According to DFT-r2SCAN, ScTi3Ni3Pt9 (space group C2/m) has a maximum local magnetic moment of 0.28 μ_B, a spontaneous magnetization of 0.03 T, an absolute DOS spin polarization at E$_{F}$ of 58 % and an E(lowest non-FM order) − E(FM) of 6 meV per magnetic atom. At the DFT-r2SCAN level, CoIr (space group P-3m1) shows a maximum local magnetic moment of 2.06 μ_B, a spontaneous magnetization of 0.00 T, an absolute DOS spin polarization at E$_{F}$ of 0.00 % and an E(lowest non-FM order) − E(FM) of -16 meV per magnetic atom.